{"compound": "AgCoO2", "space_group": "R-3m", "system": "+0.75% uniaxial strain along [0001]", "method": "r2SCAN", "lowest q = 0 optical phonon frequency ν_opt (minus sign if imaginary) [cm⁻¹]": 87.33}
{"compound": "Y2CH2", "space_group": "I-4m2, No. 119", "method": "PET-OMAD-S (machine-learned potential)", "lowest q = 0 optical phonon frequency ν_opt (minus sign if imaginary) [cm⁻¹]": 141.6}
{"compound": "antiperovskite Cr3GaN", "space_group": "Pm-3m", "method": "r2SCAN", "lowest q = 0 optical phonon frequency ν_opt (minus sign if imaginary) [cm⁻¹]": 94.67}
{"compound": "CuTe", "system": "2D sheet, isotropic in-plane strain of +4.5%", "method": "PBEsol", "lowest q = 0 optical phonon frequency ν_opt (minus sign if imaginary) [cm⁻¹]": 66.10}